Calculated properties

tetragonal SnAl4Zn7Ag4Te16 in P-4, #81 was studied in HSEsol, where its formation energy from the elements equals -0.46 eV per atom.

Within HSEsol, Mg11Cd6Zn12SnSe30 in P1 is found to have a formation energy from the elements of -0.99 eV per atom.

tetragonal VO5P in P4_2/mbc, #135 was studied in r²SCAN, where its formation energy from the elements equals -2.42 eV per atom. In experiments on VO5P (phase not stated), the formation enthalpy is -1658.5 kJ/mol (298 K).

RhAsSe in P213 was studied in r²SCAN+rVV10, where its formation energy from the elements equals -0.68 eV per atom.